DFT results

compound	symmetry	theory	remark	formation energy per atom [eV/atom]
N3NbTaTi	P3m1, no. 156	r²SCAN	doubtful: it includes the strain energy of another functional's geometry	-1.39